PBEsol on HSE06 geometries gives interstitial Ti in 4H-SiC (space group P63mc) (4H polytype, charge +2, spin 1, about C3v symmetry, nucleus: C with 4 Si at 1.78 to 1.90 Å, 3.99 Å from the atom with the most spin, mean of 3 alike) an isotropic ¹³C hyperfine coupling a of 5.06 MHz, an axial ¹³C hyperfine coupling b (A∥ = a + 2b) of 0.72 MHz and a net spin on the atom (in its Voronoi cell) of 0.009 electrons.